1. Cu2 Rh1 in No. 12: PBEsol mean distance between the rhodium site and the 12 closest atoms 2.588 angstrom
2. Rh1 Ru2 in No. 15: r2SCAN mean distance between the rhodium site and the 12 closest atoms 2.677 angstrom